Simulation summary

1. Si(100)-(2×1):Cl with one Cl per dimer atom, BCl3 adsorbed, in-plane cell area 1.18 nm²: rev-vdW-DF2//r²SCAN+rVV10 (remark: not checked against measurements) energy of molecular adsorption, with negative values meaning bound -0.23 eV
2. W-terminated WC-type WC(0001) / bcc W(110) junction, stacking listed from the bottom, 14:15 coincidence supercell, up to 1.4% strain, close-packed rows aligned: PBEsol + spin-orbit coupling + Landauer transport (remark: the same calculation in r2SCAN missed its lab check on sharp joins of pure metals; an idealized interface) specific resistance 6.03 fΩ m², average electron backscattering probability at the interface for incidence from the lower WC 48.3 %, R̄ (incident from top W) 85.3 %, ballistic Landauer conductance per unit area 0.1107 ×10¹⁵ S/m²
3. gaseous ZrEtCl3, name: trichloro(ethyl)zirconium: CCSD(T)//ωB97X-D3(BJ) (remark: not checked against measurements) vertical ionization potential 9.85 eV, IP_ad 9.02 eV, VEA 0.57 eV, EA (adiabatic) 1.16 eV, E(neutral) − E(anion) at the anion's equilibrium geometry 1.75 eV
4. the Ni adatom on Ni/Si-terminated δ-Ni2Si(001), ideal cut, lowest-energy termination: r2SCAN (remark: not checked against measurements; this ideal face wouldn't be stable in equilibrium) harmonic TST attempt frequency for the [010] hop 3.2 THz, magnitude of the imaginary frequency at the saddle point, along [010] 1.9 THz
5. I substituting for one Zr atom at a depth of 4.6 Å in Si-terminated ZrSi2(021), axes c < a < b, I relaxes off the site: BEEF-vdW on rescaled rev-vdW-DF2 geometries (remark: the same calculation in rev-vdW-DF2 missed its lab check on pure metals; a host atom moved far off its site) formation energy of substitutional I on the Zr site relative to HI(g) − 1/2 H2(g) and Zr(s) 5.87 eV
6. TiSi2 (titanium disilicide) (Fddd, no. 70), Mo interstitial migration, axes labelled in order of increasing length, a to c: optB86b-vdW on r²SCAN geometries (remark: not checked against measurements) barrier to long-range 3D migration 1.20 eV, formation energy of the highest transition state for Mo migration, referenced to bulk Mo 3.90 eV, E_int − E_min, with E_int for the true interstitial and E_min for the lowest-energy form, on a host site 0.18 eV, diffusion barrier between interstitial sites, excluding paths that rest on a host atom's site 1.03 eV
7. [SiO2(OH)2]2- + HF = [SiO2F(OH)]2- + H2O (aqueous): ωB97M-V/SMD//B3LYP-D4 with 12 explicit outer waters plus a DLPNO-CCSD(T) correction found without them (remark: not checked against measurements, and ωB97M-V/SMD's mean absolute error on binding constants is 1.8 log units) common logarithm of the reaction equilibrium constant at 25 °C 4.9
8. a-InGaZnO4 (cooling rate 3 K/ps), In atom (bonded to 6 O; 3.51 Å from the defect) at an O vacancy holding one H (charge -1; as H on metal; the missing O was bonded to 2 Ga and 2 Zn; nearest metals Zn at 1.3 Å, Zn at 1.6 Å, Ga at 2.3 Å, In at 2.8 Å and Ga at 3.2 Å): r2SCAN (remark: such values missed their lab check, which had only other elements; a learned potential made the glass; it may ionize in a larger cell; metals trap two of the electrons, and in HSE06 such forms are almost never as stable as charge +1) QCC C_Q for In-115 -226 MHz, quadrupolar asymmetry 0.72
9. second transition state in the aqueous cleavage of the Si-Cl bond of SiCl2(OH)-Cl by acid hydrolysis with H3O⁺, 3 further explicit waters, etchant at 1 mol/L, associative path; at this point: H transfer: ωB97M-V/SMD//B3LYP-D4 WBI of the Si–Cl bond to the leaving group 0.81, intrinsic atomic orbital (IAO) charge on the Si center 1.44 e, IAO-derived partial atomic charge on the Cl being displaced -0.38 e
10. clean W(110) surface, S atom (bonded to H and C, and to 2 W of the surface) of intact adsorbed MeSH, at a coverage of 0.88/nm²: RPBE ΔSCF on r²SCAN+rVV10 geometries (remark: its lab check passed, but had no case like this; at best metastable, as a reacted form is lower) S 2p3/2 core-electron binding energy (CEBE) from EF on a scale anchored to one measured line 164.19 eV
11. clean Cu(111) surface, Br atom (in Br3Si; bonded to Si, and to Cu of the surface; one of 2 alike) of reacted SiBr4 (split into Br3Si (on Cu) and Br (on Cu)), at a coverage of 1.14/nm²: PBEsol ΔSCF on r²SCAN+rVV10 geometries (remark: not checked against measurements; other products may be lower) Br 3d5/2 core-electron binding energy shift (ΔCEBE) relative to Br bound to Si in an isolated SiBr4 molecule once the adsorbate-free substrate's work function is added -2.56 eV
12. Ni atom at the [1-100]-axis symmetric tilt grain boundary on the (11-21) plane of hcp Ru, substituting for Ru on the boundary plane, one solute atom per 0.84 nm²: r2SCAN (remark: this method missed its lab check) segregation energy relative to a substitutional site in bulk Ru (negative = favorable segregation) -0.34 eV
13. dissociative (e,2e) reaction of gas-phase SiHFBr2 leading to neutral SiFBr2 and the H⁺ ion: B2GP-PLYP-D3(BJ)//ωB97X-D3(BJ) (remark: not checked against measurements) thermodynamic threshold energy at 0 K 17.37 eV
14. amorphous In-Ga-Zn oxide (In:Ga:Zn = 2:1:3), O atom (bonded to 1 In, 1 Ga and 1 Zn; 2.82 Å from the defect) at an O vacancy holding one H (charge -1; as H on metal; the missing O was bonded to 2 In, 1 Ga and 1 Zn; nearest metals In at 2.1 Å, Zn at 2.1 Å, Ga at 2.1 Å, In at 2.2 Å and Zn at 3.3 Å): r2SCAN (remark: not checked against measurements; a learned potential made the glass; metals trap two of the electrons, and in HSE06 such forms are almost never as stable as charge +1; includes a lasting rearrangement of the glass; without the cell's charged background, about 0.2 eV higher per unit of positive charge; with the core hole its sign may differ) O 1s XPS binding energy shift (initial-state approximation) referenced to the mean of all O sites in the defect-free film 0.10 eV, initial-state ΔBE(O 1s) vs. the same atom without the defect -0.06 eV
15. the reaction acac* + CH3OH* → Hacac* + CH3O* on Mo(110), Hacac: acetylacetone (enol), acac: acetylacetonate: harmonic transition-state theory on RPBE//rev-vdW-DF2 common logarithm of the rate constant of the back reaction in s⁻¹ per site, at 300 °C and unit coverages 9.4
16. S_Rh substitutional defect in the outermost plane of the stepped Rh(211) facet: r²SCAN+rVV10 on rescaled rev-vdW-DF2 geometries (remark: the same calculation in rev-vdW-DF2 missed its lab check on pure metals; the slab may have a lower magnetic state; reference state: run without spin, though it may be magnetic) E_segr from a like site at 4.5 Å depth to this site (negative if exothermic) -3.24 eV
17. H-passivated Al0.25Ga0.75N(0001), except at the reaction site, reaction NH2* + H* → NH3(g) (recombinative desorption) at two neighbouring top atoms (Ga-NH2 and Ga-H), fractional H surface coverage 0.75, slab supercell with 1.04 nm² surface area per side: r²SCAN+rVV10 (remark: one random arrangement of the alloy; the surface rearranged as it relaxed) net charge of the reacting H atom from Bader analysis of the transition state 0.11 e, net charge of the reacting N atom from Bader analysis of the transition state -1.21 e
18. Ti5Si3 (P63/mcm), Ti on Si's site paired with one Si vacancy: r²SCAN + transition-state theory with r²SCAN vibrations (remark: this method missed its lab check on diffusion in compounds; uses lower magnetic states in which it wasn't relaxed) base-10 logarithm of the c-axis defect diffusivity in cm²/s at 300 °C -21.9
19. amorphous Ta2O5 surface bearing 4.7 OH groups per nm², reaction Hf(NMe2)4 → HfC8H24N4(H2)* (in which the surface's O-H bond parts, with what it took from the surface in brackets; Hf(NMe2)4 = tetrakis(dimethylamido)hafnium) at a full inhibitor layer of trimethoxy(propyl)silane (bound by Si(nPr)(OMe)3 + H* → SiC5H13O2* + CH4O; 1.6 per nm²), in-plane cell area 1.27 nm²: r²SCAN+rVV10 (remark: not checked against measurements; one patch of a glass that a learned potential made; the slab has a lower form) reaction energy before product desorption, relative to the separated reactants -1.04 eV
20. the gas-phase dissociative electron attachment e⁻ + OsH4 → OsH3 + H⁻: r²SCAN-D4//ωB97X-D3(BJ) (remark: not checked against measurements) thermodynamic threshold energy at 0 K 2.33 eV
21. Ni2P (P-62m), r2SCAN structure: PBEsol + Boltzmann transport with a constant relaxation time (remark: the same calculation in r2SCAN missed its lab check on Hall coefficients for a constant mean free path; a component's sign depends on the scattering that is assumed) ordinary Hall coefficient for B ∥ a and ωcτ ≪ 1 at 295 K (RH < 0 for electrons) 1.74 ×10⁻¹⁰ m³/C, RH (ordinary, B → 0, B ∥ c, T = 295 K, negative if electron-like) -0.117 ×10⁻¹⁰ m³/C, ordinary ⟨RH⟩ (295 K, B → 0, orientation average) 1.12 ×10⁻¹⁰ m³/C
22. vacuum-separated ZrO2 (100) slab containing 6 cation layers and constructed from the monoclinic structure (space group P21/c), H2O coverage of 4 per 28 Å² on each side: r²SCAN+rVV10 (remark: not checked against measurements; some molecules are loosely bound and turn easily; sensitive to the arrangement of H; the k-mesh can miss a band edge) depth of the bulk conduction band minimum below the higher of the two surface vacuum levels 3.62 eV, electron affinity from the bulk CBM at the surface with the lower vacuum level 3.53 eV
23. amorphous WN with one added Y atom, atom relaxed after insertion at the largest voids, unweighted mean over sites: r2SCAN (remark: not checked against measurements; a learned potential made the glass; the glass settled further at some sites) heat of solution relative to bulk Y -2.83 eV
24. acetylacetonate release AlH(acac)* → AlH* + acac* on cobalt (0001), acac: acetylacetonate: harmonic transition-state theory on r²SCAN+rVV10//rev-vdW-DF2 (remark: the same calculation in rev-vdW-DF2 missed its lab check on barriers) log10(kf/s⁻¹) at 200 °C -4.3, log10(kf/s⁻¹) at 300 °C -1.6, log10(kf/s⁻¹) at 400 °C 0.3, common logarithm of the rate constant of the back reaction in s⁻¹ per site, at 300 °C and unit coverages 9.6